Calculated properties

- out-diffusion of oxygen at the (100) face of iridium, 1.7 O atoms/nm², from the most stable subsurface site within 2.15 Å of the surface to the most stable surface site: rev-vdW-DF2 (remark: this method missed its lab check; the real surface reconstructs, unlike this one) zero-point-exclusive overall barrier height 0.16 eV, zero-point energy correction to the barrier -0.03 eV, rate prefactor ν at 300 °C 8.4e+12 s⁻¹
- diamond-cubic Ge (Fd-3m), interstitial Pt, neutral: r²SCAN d_Pt–Ge (6 nearest Ge) 2.50 Å, stretching force constant between platinum and each of its 6 nearest germanium atoms 4.7 eV/Å²
- aqueous-phase OH⁻ attack cleaving the W–N linkage of the WO2(OH)-NHWO2OH cluster representing an oxidized tungsten nitride surface, hydrolysis reaction, 3 additional explicit waters, etchant concentration 1 mol/L: r2SCAN-D4/SMD//B3LYP-D4 (remark: this method missed its lab check; the metal has fewer neighbors than in many solids, so may react far more easily than its film; the metal may hold too few waters; ωB97M-V's barriers on metals are below measured ones; forms with a further bridge, which can be much lower, were left out) maximum Gibbs energy rise from the reactants or any minimum to a later transition state at 25 °C 10.1 kJ mol⁻¹, log10 of the per-bond transition state theory rate in s⁻¹ at 25 °C in 1 M etchant 11.0
- t-ZrO2:La (P42/nmc) with 12.5% La on the cation sublattice and 3.12% charge-compensating V_O on the O sublattice, on a (111) polar-phase template at 0% epitaxial strain, in its own energetically favored orientation, one Zr28La4O62 quasirandom configuration: HSE06 on r2SCAN+rVV10 geometries (remark: the same calculation in r2SCAN+rVV10 missed its lab check; the polar phase is strongly distorted) total energy relative to the ferroelectric orthorhombic (Pca2_1) film -22.2 meV per formula unit
- rutile SnO2 (No. 136), zinc–gallium complex (Zn_Sn–Ga_Sn), charge -2, spin 1/2, about Cs symmetry, nucleus: Sn with 6 O at 1.99 to 2.14 Å, 2.14 Å from the atom with the most spin: r2SCAN on HSE06 geometries (remark: the isotropic part lacks core polarization) a_iso(¹¹⁹Sn) 174 MHz, anisotropic ¹¹⁹Sn hyperfine coupling constant b (A∥ = a + 2b) 7.78 MHz
- monoclinic ZrO2 (P21/c), Cl on O's site next to interstitial F, in its lowest form at each charge: DD-r2SCAN (remark: not checked against measurements) algebraically smallest eigenvalue of Pij, the elastic dipole tensor, in the 0 charge state (positive if the crystal expands) 4.0 eV, median of the three elastic dipole tensor eigenvalues for the defect with charge 0 (positive when the crystal tends to expand) 12.8 eV, largest eigenvalue of the defect force-dipole tensor at charge 0 (positive when the defect expands the lattice) 18.8 eV
- gas-phase dissociation CoCp(CO)(thf) → CoCp(CO) + THF, thf: tetrahydrofuran: PBE0-D3(BJ)//ωB97X-D3(BJ) (remark: not checked against measurements; the double hybrid and the other functionals disagree; a ground state's spin is unsure) bond strength (BDE, 0 K) 0.44 eV
- *CH3O → *CH3 + *O on the Al/Ru-terminated RuAl(110) facet: RPBE//rev-vdW-DF2 (remark: not checked against measurements) ΔE_rxn (species adsorbed separately) -0.47 eV
- zinc-blende GaAs (F-43m), interstitial Ti, charge +2, spin 1, about C3v symmetry, nucleus: As with 4 Ga at 2.38 to 2.47 Å, 5.05 Å from the atom with the most spin, mean of 3 alike: PBEsol on HSE06 geometries (remark: the isotropic part lacks core polarization; in a test radical the isotropic part was over 25% off the all-electron value) ⁷⁵As isotropic hfcc 13.3 MHz, axial component T of the As-75 hyperfine tensor (A∥ = a_iso + 2T) -0.31 MHz
- SiO2(101) (α-cristobalite, single SiOH: 4.9 nm⁻²), O atom (in C6H13O3V; bonded to C and V; accepting an H bond from O) of the adsorbed product of the step O-VO(OiPr)2* + H → O-VO(OiPr)(OCMe2)* + H2 (earlier: VO(OiPr)3 binds at O-H and loses OiPr as iPrOH), adsorbed at a surface density of 0.61 × 10¹⁴ per cm²: PBEsol ΔSCF on r2SCAN+rVV10 geometries (remark: its lab check passed, but had no case like this; the product may have lower forms) BE(O 1s) relative to E_vac of the surface prior to adsorption (single-line experimental calibration) 536.42 eV, ΔBE(O 1s) vs. the substrate peak -1.52 eV
- the reaction Hdmap* → dmap* + H* on Al-terminated Ni2Al3(10-11), Hdmap: 1-dimethylamino-2-propanol, dmap: 1-dimethylamino-2-propoxide: rev-vdW-DF2 oxygen-hydrogen distance in the activated complex (bond being broken) 1.24 Å, transition-state imaginary-mode wavenumber with immobile slab atoms, sign dropped 1380 cm^-1, net QTAIM charge on the adsorbate in the transition state -0.81 e, zero-point vibrational energy correction to the forward reaction barrier -0.17 eV
- amorphous In-Ga oxide (In:Ga = 1:1), O atom (bonded to 2 In and 1 Ga; 2.14 Å from the defect) at interstitial H (charge +1; as a hydroxyl; nearest metals Ga at 2.5 Å, In at 2.6 Å, Ga at 2.6 Å, Ga at 2.7 Å and In at 2.8 Å): r²SCAN (remark: not checked against measurements; a learned potential made the glass; includes a lasting rearrangement of the glass; without the cell's charged background, about 0.2 eV higher per unit of positive charge; with the core hole its sign may differ) initial-state O 1s core-level binding energy shift relative to the O average in the defect-free film 0.54 eV, initial-state ΔBE(O 1s) vs. the same atom without the defect 0.18 eV
- amorphous phase of MgSiO3, one Ar atom, at one cell's bottleneck, in a ring of 3 Mg, 3 Si and 6 O atoms, centred 2.03 Å from the nearest atom of the undisturbed glass, closest contact Ar to O 2.60 Å: rev-vdW-DF2 on r2SCAN+rVV10 geometries (remark: not checked against measurements; a learned potential made the glass; bonds of the glass change; one of the path's saddles is unconfirmed, so the barrier may be too low; a lower path may be missing) gas permeation barrier, taken as the maximum insertion energy along the easiest path through the glass with respect to the free gas 4.01 eV, Ea for diffusion (highest transition state on the easiest route through the glass vs. the most stable site) 3.54 eV
- O vacancy with 2 N in place of 2 O beside it near the interface of orthorhombic Hf0.5Zr0.5O2(100) on amorphous SiO2, orthorhombic Hf0.5Zr0.5O2 side, distance to interface 1 = 0.3 Å: HSE06 (remark: one site in one model; one charge is only metastable; the defect moves or rebonds away from this site; includes a wider rearrangement of the stack; this method missed its lab check) thermodynamic transition level (0/-1) with respect to the valence band maximum of orthorhombic Hf0.5Zr0.5O2 6.81 eV
- HfC (No. 225), chlorine hopping between interstitial positions, Cl on the C sublattice in equilibrium, displaced C ejected, ambient 1 bar of Cl2, dilute-limit, compound formation neglected: RPBE + harmonic transition-state theory on rescaled r2SCAN geometries and vibrations (remark: not checked against measurements; a lower path may have been missed) common logarithm of the permeability coefficient in atoms per metre per second at 100 °C -112.3, common logarithm of the permeability coefficient in atoms per metre per second at 400 °C -54.6, common logarithm of the permeability coefficient in atoms per metre per second at 800 °C -27.8
- outward F migration at the mixed Ru/Si termination of CsCl-type RuSi(110), 1.4 F/nm², most stable site at 2.15–4.3 Å depth → most stable site at depth ≤ 2.15 Å: BEEF-vdW + harmonic transition-state theory on rescaled rev-vdW-DF2 geometries and vibrations (remark: not checked against measurements; the shallow and deep sites lie at nearly one depth; rough, as the saddle is mainly a motion of other atoms) log₁₀(k/s⁻¹) at 200 °C 11.4, log₁₀(k/s⁻¹) at 300 °C 11.7, log₁₀(k/s⁻¹) at 400 °C 11.8
- gas-phase reaction SiBr4 + H2O2 → SiBr3OOH + HBr: ωB97X-D3(BJ) ΔrS(298 K, 1 bar) 5.3 J/(mol K), zero-point energy difference (products minus reactants) -9.8 kJ mol⁻¹
- pristine Ru(0001), band of the symmetric C-H stretch of CH3 bonded to three Ru (one mode per cell) at the reacting site after the step GaMe3 → GaMe2* + Me*, in-plane cell area of 1.0 nm²: r2SCAN+rVV10 (remark: such values missed their lab check in r2SCAN+rVV10; the product may have lower forms) harmonic vibrational frequency 2772 cm^-1, Morse estimate of the anharmonic vibrational wave number 2629 cm^-1, harmonic wavenumber with deuterium substituted for hydrogen 1989 cm^-1
- Ni3Si (No. 221), bound I–vacancy pair, with the vacancy on the Si site,, I adjacent to 12 Ni: PBEsol on rescaled r2SCAN geometries (remark: not checked against measurements; the lowest interstitial has a host atom off its site, which may take a high barrier to reach; the whole cell distorts with the interstitial, so it may depend much on the cell's size; the small cell strains the interstitial, raising its energy) interstitial I–vacancy binding energy without zero-point correction (positive = attractive) 7.25 eV, Eb(I–vacancy) for interstitial I (positive = bound, incl. r²SCAN ZPE) 7.25 eV
- InAs (F-43m) with F on 3.12% of the As sites (5.6×10²⁰ cm⁻³), periodic array of neutral dopants, at the undoped r2SCAN+rVV10 lattice, site symmetry mm2, no spin-orbit coupling: r²SCAN (remark: not checked against measurements) doping-induced valence band edge shift (aligned at the host cores) -0.081 eV, VBM spectral weight 85 %, VBM weight on F 0.3 %, ΔE_CBM (doped minus undoped, host cores aligned) 0.326 eV, CBM spectral weight 68 %, F character of the CBM 0.4 %
- Mn substituting for Ni at the Σ9 (221)[1-10] symmetric tilt grain boundary in CsCl-type NiAl, solute swapped for a Ni atom 1.3 Å from the plane of the boundary, one per 0.74 nm² of boundary area: r²SCAN (remark: not checked against measurements) bulk-to-segregation-site energy difference for the solute, substitutional in bulk NiAl as reference (negative = exothermic segregation) -0.28 eV
- gaseous LaCl3(py), name: trichloro(pyridine)lanthanum: G0W0@ωB97X-D3(BJ)//ωB97X-D3(BJ) (remark: not checked against measurements) ionisation energy of occupied level 13, counted from the highest, degenerate levels grouped 19.1 eV, ionisation energy of occupied level 14, counted from the highest, degenerate levels grouped 21.9 eV, ionisation energy of occupied level 15, counted from the highest, degenerate levels grouped 22.6 eV, ionisation energy of occupied level 16, counted from the highest, degenerate levels grouped 23.2 eV, ionisation energy of occupied level 17, counted from the highest, degenerate levels grouped 25.6 eV, ionisation energy of occupied level 18, counted from the highest, degenerate levels grouped 26.0 eV
- amorphous In-Ga-Zn-O (In:Ga:Zn = 10:1:1), In atom (bonded to 5 O; 3.58 Å from the defect) at an O vacancy (charge +2; the missing O was bonded to 2 In and 1 Zn; nearest metals Zn at 2.2 Å, In at 2.3 Å, In at 2.9 Å, Ga at 3.0 Å and In at 3.6 Å): HSE06 on r2SCAN geometries (remark: such values missed their lab check, which had only other elements; a learned potential made the glass) ¹¹⁵In quadrupole coupling C_Q (eQV_zz/h) -176 MHz
- the reaction MoHCp2* → MoH(Cp)* + (Cp)* on Mo(111): harmonic transition-state theory on RPBE//rev-vdW-DF2 (remark: an adsorbate's ring lies on the surface, and has nearly left its metal) base-10 logarithm of the forward reaction rate constant in s⁻¹ at 200 °C 9.2, base-10 logarithm of the forward reaction rate constant in s⁻¹ at 300 °C 9.9, base-10 logarithm of the forward reaction rate constant in s⁻¹ at 400 °C 10.3